{"compound": "Cs5RbCl6", "space_group": "P-3m1, trigonal", "system": "S_Cl center (site 3 of 3), site fraction 1/18", "method": "r2SCAN+D4", "remark": "doubtful: it includes the strain energy of another functional's geometry", "ΔE_sub [eV]": 3.63}
{"compound": "ordered W0.5Mo0.5O3", "space_group": "P4cc, tetragonal", "system": "substitutional vanadium impurity at the molybdenum site, site fraction 1/4", "method": "DFT (PBEsol)", "remark": "doubtful: the cells may differ in a second way, such as a distortion that only some of them made, so their differences needn't come from the stated change", "ΔE_sub [eV]": 0.97}
{"compound": "S", "space_group": "P3121", "system": "Br substituting for S, 1 in 27", "method": "DFT (PBE)", "ΔE_sub [eV]": 0.59}
{"compound": "ordered Ge0.4375Si0.5625", "space_group": "P3m1, trigonal", "system": "P_Si center (site 4 of 9), site fraction 1/27", "method": "DFT (PBEsol)", "remark": "doubtful: it includes the strain energy of another functional's geometry", "ΔE_sub [eV]": 0.37}